{"compound": "HF/GaN(10-10) (2.0 molecules nm⁻² adsorbed on the clean surface)", "system": "reaction HF(g) → HF(surface, split or whole), 0.99 nm² cell", "method": "r2SCAN+rVV10", "remark": "not checked against measurements", "mean differential reaction energy over the range from zero to this coverage [eV]": -3.03, "mean energy change of the reaction on going from 1.0 nm⁻² to this coverage [eV]": -3.25}